DFT results

We ran vdW-DF3-opt2 on Cd4SO3 (P63mc) (remark: doubtful: it includes the strain energy of another functional's geometry) and found that its mixing energy relative to CdS and CdO in the P63mc structure is 23.50 meV atom⁻¹.